We ran r2SCAN+rVV10 on Co grown pseudomorphically on Mo(110) (2 ML film) and found that its electron work function is 4.23 eV, its shortest interfacial bond length to substrate Mo is 2.57 angstrom, its Bader charge per atom in the first layer is -0.13 e, its magnitude of the topmost atomic layer's Hirshfeld magnetic moment per atom (spin only) is 2.03 Bohr magnetons and its d-band center of the topmost atomic layer (EF = 0) is -1.74 eV.
When an unsupported 6-cation-layer Hf₀.₅Zr₀.₅O₂ (010) slab cleaved from the monoclinic P21/c phase (layer-by-layer Hf/Zr alternation, 1 O per surface exchanged for F (2 F per O) in a 27 Å² cell) is calculated with r2SCAN+rVV10 (remark: not checked against measurements), the mean M–(μ_2-F) bond distance on the face with the lower vacuum energy level is 2.13 angstrom, the average QTAIM atomic charge of F coordinated to 2 cations at the surface with the lower vacuum level is -0.75 e, the mean M–(μ_2-O) bond distance on the face with the lower vacuum energy level is 1.97 angstrom, the average QTAIM atomic charge of O coordinated to 2 cations at the surface with the lower vacuum level is -1.20 e, the mean M–(μ_3-O) bond distance on the face with the lower vacuum energy level is 2.11 angstrom and the average QTAIM atomic charge of O coordinated to 3 cations at the surface with the lower vacuum level is -1.31 e.
We ran r2SCAN on a Ga atom (bonded to 4 O; 2.85 Å from the defect) at an O vacancy (charge +2; the missing O was bonded to 1 In and 2 Ga; nearest metals Ga at 1.8 Å, In at 2.3 Å, Ga at 2.7 Å, Ga at 2.8 Å and In at 3.2 Å) in amorphous In-Ga-O with In:Ga = 1:1 (remark: such values missed their lab check; a learned potential made the glass; includes a lasting rearrangement of the glass) and found that its quadrupole interaction constant C_Q of the ⁷¹Ga nucleus is -16.0 MHz and its asymmetry parameter of the nuclear quadrupole interaction is 0.65.
When a neutral C atom interacting with a neutral Pb atom in vacuum (energies in the center-of-mass system, classical scattering by the repulsive branch of the lowest state identified) is calculated with scalar-relativistic ωB97M-V (remark: not checked against measurements), the MTCS at 100 eV is 2.98 Å², the MTCS at 300 eV is 1.76 Å², the MTCS at 1000 eV is 0.883 Å² and the MTCS at 3000 eV is 0.409 Å².
When a Zn atom (bonded to 4 O at 1.91 to 2.02 Å) in low-density a-InGaZnO₄ model with ρ = 5.53 g·cm⁻³ (quenched structure 8, no defects) is calculated with HSE06 on r2SCAN geometries (remark: such values missed their lab check; a learned potential made the glass), the ⁶⁷Zn quadrupole coupling constant (C_Q) is 21.7 MHz.
We ran ωB97M-V/SMD//B3LYP-D4 with 12 explicit outer waters on [Fe(NH₂OH)(H₂O)₅]3+ = [Fe(NH₂O)(H₂O)₅]2+ + H+ (aqueous) (ligand, in any protonation state: hydroxylamine) (remark: this method missed its lab check; the method's mean absolute error on like measurements is 1.6 log units; a ligand is largely a radical, so the oxidation state is only formal) and found that its acid dissociation exponent at 25 °C is 1.3 and its ΔrG° at 25 °C is 7.4 kJ/mol.
When the reaction NbCp(CO)* → Nb(Cp)* + CO* on Si-terminated NbSi2(10-12) is calculated with harmonic transition-state theory on optB88-vdW//rev-vdW-DF2 (remark: the same calculation in rev-vdW-DF2 missed its lab check on barriers; no saddle, as the path falls straight to the products), the log10 of the reverse rate coefficient in s⁻¹ per surface site at 300 °C, for unit coverages of the reacting species is 8.1.
When wz-GaN with a cation-site Sc concentration of 33.3% ((0001) film, εxx = εyy = +3%, single SQS cell (Ga₃₂Sc₁₆N₄₈)) is calculated with PBEsol (remark: not checked against measurements), the vL along c at constant D is 6.55 km s⁻¹.
We ran B2GP-PLYP-D3(BJ)//ωB97X-D3(BJ) on the gas-phase dissociative electron attachment e⁻ + Zr(OtBu)2 → Zr(OtBu) + OtBu⁻ (remark: not checked against measurements; spin-contaminated) and found that its thermochemical threshold Eth(0 K) is 3.32 eV.
We ran rev-vdW-DF2 on H loss from SiH₂N(CH₃)₂* to give SiHN(CH₃)₂* and H* on Si-terminated C49-TiSi₂(021) (a axis shortest, b axis longest) (remark: this method missed its lab check) and found that its intrinsic activation energy of the surface step, from the adsorbed reactant is 0.34 eV.
When the band of the antisymmetric deformation of SiH3 bonded to Ge (2 modes per cell) at the reacting site after the step SiH3CH3(g) → SiH3* + CH3* (at the two atoms of one dimer (bare Ge and bare Ge)) on Si (001) (2×1 phase, H-capped elsewhere) (in-plane cell area of 2.4 nm²) is calculated with r2SCAN+rVV10 (remark: not checked against measurements; this method's intensities are noisy on Si and Ge, and weak ones by twofold or more; the product may have lower forms), the IR band intensity per simulation cell (electric field along the surface normal) is 1.3 km/mol.
When CoCp2 adsorbed on bare Co(0001) (not dissociated, surface concentration 1.19E14 cm-2) is calculated with r2SCAN+rVV10 (remark: partly dissociated, with a bond stretched by over 18%; at best metastable, as a reacted form is lower in r2SCAN+rVV10), the total Bader charge summed over the adsorbate atoms, net of nuclear charge is -0.69 e, the adsorption-induced work function change is -1.46 eV and the absolute value of the Hirshfeld magnetic moment on the adsorbate is 1.93 Bohr magnetons.
When slip by [100] on (001) in HfSi2 (space group Cmcm) (between atomic planes 1.82 Å apart, axes c < a < b) is calculated with RPBE on r2SCAN geometries (remark: not checked against measurements), the unstable stacking fault energy γ_usf with relaxation only normal to the slip plane is 1653 mJ/m².
When wz-GaN with a cation-site Nd concentration of 4.17% (cell relaxed to zero stress, single Ga₄₆Nd₂N₄₈ SQS, lowest-energy polarization inversion path found with no imposed uniformity, 48 f.u.) is calculated with r2SCAN+rVV10 (remark: 4f levels left out), the V‡ per cation site is 23.79 Å^3, the c/a at the transition state is 1.646 and the calculated Eg (at the transition state) is 2.12 eV.
We ran HISS on oxygen interstitial defect in amorphous In-Ga-Zn oxide of metal composition In:Ga:Zn = 1:3:2 (site relaxing to a peroxide at q = 0, with O–Ga = 1.87 Å and O–Zn = 2.07 Å on one O, O–In = 2.19 and 2.25 Å on the other) (remark: a learned potential made the glass; not checked against measurements, and a related check on crystals missed; a single hole may be bound too weakly; one site in one model) and found that its (0/-1) defect level below the bottom of the conduction band is 0.81 eV, its (-1/-2) defect level below the bottom of the conduction band is 2.31 eV, its (0/-1) defect level above the top of the valence band is 2.87 eV and its (-1/-2) defect level above the top of the valence band is 1.37 eV.
We ran r2SCAN ΔSCF on r2SCAN+rVV10 geometries on a surface Hf atom (bonded to 6 O, and to O of the adsorbate; 1.3 Å below the adsorbate-free surface's top heavy atom) beside intact adsorbed CO2 on clean monoclinic HfO₂(-111) surface (θ = 0.76 nm⁻²) (remark: its lab check passed, but had no case like this; less sure for a transition metal in a compound) and found that its binding energy offset of the hafnium 4f7/2 photoemission peak from the substrate's own peak is 0.12 eV, its ΔBE_initial(Hf 4f7/2) vs. substrate peak is 0.02 eV and its screening component of the substrate-referenced hafnium 4f7/2 binding-energy shift is 0.10 eV.